{"compound": "Ag4In2Al", "space_group": "Cm", "method": "DFT-r2SCAN", "bulk modulus [GPa]": 80}
{"compound": "MnCu5", "space_group": "#12", "method": "DFT-r2SCAN", "bulk modulus [GPa]": 145}
{"compound": "La4RhAu", "space_group": "#124", "method": "DFT-r2SCAN", "bulk modulus [GPa]": 50}
{"compound": "BaCaGa4", "space_group": "Imm2", "method": "DFT-r2SCAN", "bulk modulus [GPa]": 45}
{"compound": "CaIr2GaSi", "space_group": "#129", "method": "DFT-r2SCAN", "bulk modulus [GPa]": 157}
{"compound": "Pd7InS2", "space_group": "#139", "method": "DFT-r2SCAN", "bulk modulus [GPa]": 148}
{"compound": "Co6OF11", "space_group": "Cm", "method": "r²SCAN+U", "bulk modulus [GPa]": 119}
{"compound": "SrCu2SeS", "space_group": "#63", "method": "DFT-r2SCAN", "bulk modulus [GPa]": 70}
{"compound": "CoAg3Zn4", "space_group": "P4/mmm", "method": "DFT-r2SCAN", "bulk modulus [GPa]": 111}
{"compound": "Ta2Mn", "space_group": "I4/mmm", "method": "DFT-r2SCAN", "bulk modulus [GPa]": 236}
{"compound": "ZnCr2O7", "space_group": "#4", "method": "DFT-r2SCAN", "bulk modulus [GPa]": 15}
{"compound": "Cr3Fe3SiAs2", "space_group": "#189", "method": "DFT-r2SCAN", "bulk modulus [GPa]": 121}
{"compound": "NiAs-type AlP", "method": "DFT-r2SCAN", "bulk modulus [GPa]": 114, "observed": "AlP (F-43m): bulk modulus = 95 GPa"}
{"compound": "NiRhIrPd", "space_group": "#99", "method": "DFT-r2SCAN", "bulk modulus [GPa]": 244}
{"compound": "Zr6GaC4", "space_group": "#63", "method": "DFT-r2SCAN", "bulk modulus [GPa]": 175}
{"compound": "MgCo2Mn2O8", "space_group": "#44", "method": "r²SCAN+U", "bulk modulus [GPa]": 160}